DFT results

ordered InAs₀.₇₅Sb₀.₂₅ (space group R3m), -1% biaxial strain in the (0001) plane
functional: r²SCAN
atomic volume: 30 A^3/atom

CaRh₃InGe (space group P-6m2)
functional: PBEsol
atomic volume: 18 A^3/atom

ordered Hf₀.₂₅Zr₀.₂₅Ti₀.₅NiGe (space group Pm), +2.25% shear strain between [010] and [001]
functional: r²SCAN
lowest optical phonon frequency at Γ (imaginary shown as negative): 112.7 1/cm

Cd5ZnSe2Te4 (space group P3m1)
functional: Stillinger-Weber (force field)
lowest optical phonon frequency at Γ (imaginary shown as negative): 26.31 1/cm